Calculated properties

Formula  Symmetry  Functional  Remark  Maximum zone-center phonon frequency (no LO-TO splitting) [cm^-1]
cubic Ag-Cd-Pb compound Ag2CdPb  #225  PBEsol  without LO-TO splitting  99
tetragonal sodium lanthanum tin oxide NaLaSn2O6  #121  MACE-MPA-0 (machine-learned potential)  without LO-TO splitting  717